Computed values

Ga₃PAs₂ (112̄0) surface (No. 156), t_film = 5.9 Å by PBEsol => γ_surf 0.78 J/m²
fcc Ag (110) surface, t_film = 11.7 Å by BLYP => γ_surf 0.66 J/m² [measured: Ag (Fm-3m): mean surface energy = 1.14 J/m²]
Ni-Ag-In compound NiAgIn (No. 156), (112̄0) facet, t_film = 4.4 Å by MACE-MPA-0 (machine-learned potential) => γ_surf 0.76 J/m²
NbW2 (I4/mmm), (100) surface, 8.0 Å film by PET-MAD-S 1.6 (machine-learned potential) => γ_surf 3.57 J/m²
rocksalt KCl (110) surface, t_film = 13.5 Å by PET-MAD-S 1.6+D3(BJ) (machine-learned potential) => γ_surf 0.39 J/m² [measured: KCl (Fm-3m): surface energy = 0.11 J/m² (298 K)]
simple cubic Ge (111) surface, t_film = 9.2 Å by PBEsol => γ_surf 0.99 J/m² [measured: Ge (Fd-3m): surface energy = 1.06 J/m² ((111) face, near liquid nitrogen temperature)]
Ti-W-Ni compound TiWNi₄ (No. 12), (100) facet, t_film = 3.9 Å by PBE => γ_surf 2.45 J/m²
Au-Ag compound AuAg₂ (No. 164), (101̄1) facet, t_film = 9.6 Å by PET-OMat-S (machine-learned potential) => γ_surf 0.68 J/m²
PtNi3Al4 (Cmmm), (100) surface, 8.7 Å film by r2SCAN (remark: doubtful: it includes the strain energy of another functional's geometry) => γ_surf 2.29 J/m²
Ni-Au-In compound Ni₂AuIn₂ (No. 156), (112̄0) facet, t_film = 4.3 Å by PBEsol => γ_surf 1.13 J/m²
indium gallium aluminum phosphide InGa₃AlP₅ (No. 160), (112̄0) facet, t_film = 3.9 Å by PBEsol => γ_surf 0.67 J/m²
TaAs2 (C2/m), (001) surface, 13.5 Å film by RPBE (remark: doubtful: it includes the strain energy of another functional's geometry) => γ_surf 1.60 J/m²
aluminum indium nitride Al₃InN₄ (No. 8), (010) facet, t_film = 8.0 Å by PBEsol => γ_surf 1.94 J/m²
B2 MgAu (Pm-3m), (110) surface, 11.5 Å film by PET-OMAD-S (machine-learned potential) => γ_surf 0.88 J/m²
CuPt-ordered InGaSb₂ (112̄0) surface (No. 160), t_film = 4.4 Å by MACE-MPA-0 (machine-learned potential) => γ_surf 0.34 J/m²
In₂PAs (112̄0) surface (No. 160), t_film = 8.5 Å by PET-OMAD-S+D3(BJ) (machine-learned potential) => γ_surf 0.84 J/m²
indium aluminum oxide InAlO₃ (No. 12), (100) facet, t_film = 18.9 Å by MACE-MPA-0 (machine-learned potential) => γ_surf 0.41 J/m²
wurtzite InN (101̄0) surface, t_film = 9.2 Å by PBE (remark: doubtful: it includes the strain energy of another functional's geometry) => γ_surf 1.28 J/m²
B3Sb2As (Imm2), (100) surface, 7.2 Å film by PBEsol => γ_surf 1.39 J/m²
Si₃C₂Ge (110) surface (No. 20), t_film = 4.6 Å by PBE => γ_surf 1.12 J/m²
calcium zirconium cobalt silicide CaZrCo₄Si₄ (No. 12), (010) facet, t_film = 3.8 Å by PBE (remark: doubtful: it includes the strain energy of another functional's geometry) => γ_surf 2.05 J/m²
fluorite CdF₂ (111) surface (No. 225), t_film = 12.7 Å by PBE => γ_surf 0.32 J/m²
wurtzite AlN (P63mc), (11-20) surface, 9.4 Å film by PET-OMAD-S (machine-learned potential) => γ_surf 2.36 J/m²
alpha-GeTe (R3m), (11-20) surface, 8.3 Å film by PBE (remark: doubtful: it includes the strain energy of another functional's geometry) => γ_surf 0.17 J/m²